* NbMoS4 (Pmma, No. 51), 2 GPa: rVV10 (remark: doubtful) density of states within about 0.4 eV of the Fermi energy 0.465 states/eV per atom
* AlB2As3 (P-6m2, No. 187): LDA density of states within about 0.4 eV of the Fermi energy 0.255 states/eV per atom